Simulation summary

An O atom (bonded to 3 Ga at 1.83 to 2.08 Å) in amorphous InGaZnO4 quenched at 270 K/ps (non-defective cell, melt-quench realization 5) was studied in r2SCAN with semicore states (remark: such values missed their lab check; a learned potential made the glass), where its electric quadrupole coupling constant C_Q of the O-17 nucleus equals 3.93 MHz.